First-principles data

Task: estimate the r2SCAN+U+rVV10 result for monoclinic Tl2Ti5O11 in #11.
Answer: shear modulus 21 GPa and tensile modulus 55 GPa

Q: What does r2SCAN+rVV10 give for monoclinic KNaHfGeO5 in #4?
A: The shear modulus is 43 GPa and the tensile modulus is 112 GPa.

Q: What does r2SCAN+rVV10 give for orthorhombic Ba2SrLa5Ga12 in #25?
A: The shear modulus is 32 GPa and the tensile modulus is 76 GPa.

Q: What does r2SCAN+U give for triclinic Sr7CuTa4V4O24 in #1?
A: The shear modulus is 95 GPa and the tensile modulus is 237 GPa.

Q: What does r2SCAN+rVV10 give for cubic LiCuTe in #216?
A: The shear modulus is 36 GPa and the tensile modulus is 89 GPa.

Q: What does DFT (r2SCAN) give for triclinic Ag12Ge6OS12 in #1?
A: The shear modulus is 16 GPa and the tensile modulus is 42 GPa.

Q: What does DFT (r2SCAN) give for hexagonal InW2N3 in #187?
A: The shear modulus is 117 GPa and the tensile modulus is 302 GPa.

Q: What does DFT (r2SCAN) give for tetragonal LiTlHgZnS4 in #82?
A: The shear modulus is 19 GPa and the tensile modulus is 51 GPa.

Q: What does r2SCAN+rVV10 give for monoclinic CsSc3S5 in #12?
A: The shear modulus is 30 GPa and the tensile modulus is 73 GPa.

Task: estimate the DFT (r2SCAN) result for trigonal Sc8B8N3Cl in #156.
Answer: shear modulus 149 GPa and tensile modulus 346 GPa

Task: estimate the r2SCAN+rVV10 result for Zr5ZnSb2 in Pnma.
Answer: shear modulus 61 GPa and tensile modulus 156 GPa

Task: estimate the DFT (r2SCAN) result for monoclinic Mo5Os4Ir15 in #12.
Answer: shear modulus 218 GPa and tensile modulus 548 GPa